[r2SCAN] interstitial H in a-InGaZnO4 at a reduced density of 4.75 g/cm³, Fermi level at the conduction band minimum, against ½H2 (remark: a learned potential made the glass; the activation energy is too high, to judge by measurements): sample-to-sample standard deviation of the sum of the lowest formation energy and the long-range migration barrier, charge state +1 = 0.10 eV